Simulation summary

SrPbSnI6 (space group R3m) by rev-vdW-DF2 -> volume 42.5 Å³/atom